{"formula": "CH3CH2CH2CH3/RuSi(110) (CsCl-type, Ru/Si-terminated)", "xc": "detailed balance with unit sticking on rev-vdW-DF2", "remark": "this method missed its lab check on binding energies", "log10 of the rate constant for desorption in s⁻¹ at 200 °C": 11.2, "log10 of the rate constant for desorption in s⁻¹ at 300 °C": 11.9, "log10 of the rate constant for desorption in s⁻¹ at 400 °C": 12.4}
{"formula": "CH3I on the Al-terminated (001) surface of θ-phase CuAl2", "xc": "detailed balance with unit sticking on rev-vdW-DF2", "remark": "this method missed its lab check on binding energies", "log10 of the rate constant for desorption in s⁻¹ at 200 °C": 9.6, "log10 of the rate constant for desorption in s⁻¹ at 300 °C": 10.4, "log10 of the rate constant for desorption in s⁻¹ at 400 °C": 10.9}
{"formula": "AlH2Cl* on γ-TiAl(110) with Al termination", "xc": "detailed balance with unit sticking on r²SCAN+rVV10//rev-vdW-DF2", "remark": "the same calculation in rev-vdW-DF2 missed its lab check on binding energies; a bond is so stretched that an adsorbate may be little more than its pieces; the slab's lower magnetic state isn't used", "log10 of the rate constant for desorption in s⁻¹ at 200 °C": -7.4, "log10 of the rate constant for desorption in s⁻¹ at 300 °C": -3.2, "log10 of the rate constant for desorption in s⁻¹ at 400 °C": -0.3}
{"formula": "atomic I adsorbate/TiN(100) (mixed N/Ti termination)", "xc": "detailed balance with unit sticking on r²SCAN+rVV10//rev-vdW-DF2", "remark": "the same calculation in rev-vdW-DF2 missed its lab check on binding energies", "log10 of the rate constant for desorption in s⁻¹ at 200 °C": -20.1, "log10 of the rate constant for desorption in s⁻¹ at 300 °C": -14.2, "log10 of the rate constant for desorption in s⁻¹ at 400 °C": -10.1}